DFT results

- Ru3Cu2Co7 in P3m1: DFT-PBEsol total magnetic moment per atom 0.84 Bohr magnetons per atom